Computed values

| Formula | Case | Functional | Remark | Result |
|---|---|---|---|---|
| atomic O adsorbed on hydroxylated monoclinic HfO2(-111), with 2.3 terminal OH, 2.3 bridging OH and 2.3 H2O per nm² | coverage 0.76 per nm² | HSE06-D3//r²SCAN+rVV10 | not checked against measurements | adsorption energy (negative if bound) -2.28 eV; adsorption energy (against half a free O2 molecule) 0.43 eV |
| W(CO)6 on α-quartz SiO2(0001) with 9.7 geminal silanols per nm² | undissociated, 0.70 molecules/nm² | HSE06-D3//r²SCAN+rVV10 | the same calculation in r2SCAN+rVV10 missed its lab check | adsorption energy (negative if bound) -0.57 eV |
| BuOH adsorbed on TiN(111), with a full layer of NH in the places of the next N | undissociated, 1.08 molecules/nm² | rev-vdW-DF2 | not checked against measurements; an idealized termination | adsorption energy (negative if bound) -0.54 eV |
| SiCl2 adsorbed on the amorphous Al2O3 surface carrying 7.2 OH per square nanometre | undissociated, 0.90 molecules/nm² | RPBE-D3//r²SCAN+rVV10 | not checked against measurements; one small patch, and a learned potential made the glass; the surface is metastable, as it has a lower form; at best metastable, as a reacted form is lower in r2SCAN+rVV10; a bond of the surface opens | adsorption energy (negative if bound) -1.54 eV |
| GaEt3 adsorbed on bare wurtzite ZnO(10-10) | coverage 0.75 per nm², intact | rev-vdW-DF2//r²SCAN+rVV10 | not checked against measurements | adsorption energy (negative if bound) -1.73 eV |
| pyrrole adsorbed on bare Ge(100), with buckled dimers (p(2×2)) | undissociated, 0.78 molecules/nm² | r²SCAN+rVV10 | this method missed its lab check | adsorption energy (negative if bound) -1.08 eV |
| SiH4 on β-Si3N4(0001) (6.0 F/nm², 6.0 NH/nm²) | undissociated, 0.67 molecules/nm² | r²SCAN+rVV10 | not checked against measurements | adsorption energy (negative if bound) -0.26 eV |
| SF6 on the bare Y2O3(111) surface, bixbyite structure | undissociated, 0.52 molecules/nm² | HSE06-D3//r²SCAN+rVV10 | not checked against measurements; at best metastable, as a reacted form is lower in r2SCAN+rVV10 | adsorption energy (negative if bound) -0.45 eV |